DFT results

amorphous In-Zn-O with In:Zn = 1:3, O atom (neighbours Zn at 1.95 Å (which has 4 O), Zn at 2.01 Å (4 O), Zn at 2.02 Å (4 O), In at 2.28 Å (6 O)), defect-free, quenched sample 5, 1 eV broadening, energy scale calibrated to ZnO's measured peak; LAK with a full core hole on r2SCAN geometries (remark: such values missed their lab check; a learned potential made the glass); photon energy at which the O K-edge absorption cross section first reaches 0.25 Mb: 531.83 eV; absorption-weighted mean photon energy ⟨E⟩ at the O K edge from 528 to 548 eV: 538.39 eV; O K-edge XANES peak energy (peak 1 of 3): 534.0 eV; photon energy of O K-edge absorption peak 2 of 3: 537.6 eV; O K-edge XAS peak energy E_peak (3rd of 3): 546.4 eV
amorphous In-Ga-Zn oxide (In:Ga:Zn = 2:2:1), hydroxyl's O at interstitial H (charge +1); r2SCAN with half a core hole (remark: such values missed their lab check; a learned potential made the glass; some sites include a lasting rearrangement of the glass); mean O K-edge leading-edge position at 0.25 Mb for the 3 sites with 2 In and 1 Ga in the first coordination shell (1 eV broadening, calibrated to the experimental ZnO peak position): 533.83 eV; mean O K-edge leading-edge position at 0.25 Mb for the 4 sites with 2 In and 1 Zn in the first coordination shell (1 eV broadening, calibrated to the experimental ZnO peak position): 533.37 eV; onset energy E_onset of the O K absorption edge at 0.25 Mb (average of the 4 sites with a first coordination shell of 3 In, 1 eV broadening, calibrated against the measured ZnO peak): 532.92 eV; mean O K-edge leading-edge position at 0.25 Mb for the 5 sites with 1 In and 1 Ga in the first coordination shell (1 eV broadening, calibrated to the experimental ZnO peak position): 533.60 eV; O K-edge onset for O bonded to 1 In + 1 Ga + 1 Zn (σ = 0.25 Mb, 1 eV broadening, calibrated to expt. ZnO peak, avg. of 4 sites): 534.16 eV; mean O K-edge leading-edge position at 0.25 Mb for the 3 sites with 1 In and 1 Zn in the first coordination shell (1 eV broadening, calibrated to the experimental ZnO peak position): 533.17 eV
amorphous InGaZnO_x (In/Ga/Zn molar ratio 4/1/1), O atom (neighbours Zn at 2.08 Å (which has 5 O), In at 2.10 Å (6 O), In at 2.14 Å (6 O), In at 2.30 Å (6 O)), defect-free, quenched sample 5, 1 eV broadening, energy scale calibrated to ZnO's measured peak; LAK with a full core hole on r2SCAN geometries (remark: such values missed their lab check; a learned potential made the glass); photon energy at which the O K-edge absorption cross section first reaches 0.25 Mb: 531.71 eV; absorption-weighted mean photon energy ⟨E⟩ at the O K edge from 528 to 548 eV: 538.23 eV; O K-edge XANES peak energy (peak 1 of 2): 533.7 eV; photon energy of O K-edge absorption peak 2 of 2: 538.8 eV
amorphous InGaZnO_x (In/Ga/Zn molar ratio 2/3/1), O atom (neighbours Ga at 1.84 Å (which has 4 O), Ga at 2.03 Å (5 O), Ga at 2.16 Å (5 O), In at 2.25 Å (6 O)), defect-free, quenched sample 1, 1 eV broadening, energy scale calibrated to ZnO's measured peak; r2SCAN with a full core hole (remark: such values missed their lab check; a learned potential made the glass); photon energy at which the O K-edge absorption cross section first reaches 0.25 Mb: 532.69 eV; absorption-weighted mean photon energy ⟨E⟩ at the O K edge from 528 to 548 eV: 538.59 eV; O K-edge XANES peak energy (peak 1 of 3): 535.0 eV; photon energy of O K-edge absorption peak 2 of 3: 537.5 eV; O K-edge XAS peak energy E_peak (3rd of 3): 541.7 eV